DFT results

| Compound | Case | Theory | Remark | Result |
|---|---|---|---|---|
| aqueous complexation reaction [Ce(H₂O)₈]³⁺ + C₅H₇O₂⁻ = [Ce(C₅H₇O₂)(H₂O)₇]²⁺ + H₂O | ligand, in any protonation state: acetylacetonate | ωB97M-V/C-PCM//B3LYP-D4 with no outer waters | the same calculation in ωB97M-V/SMD missed its lab check | binding constant expressed as log10 K at 25 °C 25.5 |
| the aqueous equilibrium [Co(H2O)6]³⁺ + C2H3O2⁻ ⇌ [Co(C2H3O2)(H2O)5]²⁺ + H2O | ligand, in any protonation state: acetate | ωB97M-V/SMD//B3LYP-D4 with 12 explicit outer waters plus a DLPNO-CCSD(T) correction found without them | the same calculation in ωB97M-V/SMD missed its lab check; the method's mean absolute error on like measurements is 2.3 log units | binding constant expressed as log10 K at 25 °C 6.9 |
| ligand exchange reaction [MnCl(H₂O)₅]⁺ + Cl⁻ → [MnCl₂(H₂O)₄] + H₂O in water | - | ωB97M-V/SMD//B3LYP-D4 with 12 explicit outer waters | this method missed its lab check; the method's mean absolute error on like measurements is 1.8 log units | binding constant expressed as log10 K at 25 °C 1.3; standard reaction free energy ΔG° at 25 °C -7.6 kJ/mol |
| aqueous complexation reaction [Ru(H₂O)₆]2+ + C₃H₄N₂ = [Ru(C₃H₄N₂)(H₂O)₅]2+ + H₂O | ligand, in any protonation state: pyrazole | ωB97M-V/SMD//B3LYP-D4 with 12 explicit outer waters | this method missed its lab check; the method's mean absolute error on like measurements is 1.8 log units; a structure keeps a stray imaginary mode | binding constant expressed as log10 K at 25 °C 8.9; standard reaction free energy ΔG° at 25 °C -50.6 kJ/mol |